First-principles data

Compound; System; Method; Remark; ΔE of ligand uptake [eV]
fluorinated α-phase Al2O3(0001) with 10.2 F per square nanometre; reaction Al* + DME(g) → Al(DME)* (DME = 1,2-dimethoxyethane) at a top Al atom (originally bonded to 3 F and 3 O), reconstructed surface, 1.37 nm² cell; rev-vdW-DF2//r2SCAN+rVV10; "not checked against measurements; a state may be metastable; the surface has many rebuilt forms, and lower ones may exist"; -2.15
CuCl(110); reaction Cu* + Cl* + HCOOH(g) → Cu(HCOO)* + HCl(g) at a top Cu atom (originally bonded to 3 Cl), 1.60 nm² cell; r2SCAN+rVV10; "not checked against measurements; the whole slab distorted, so it may not be the real surface"; 0.64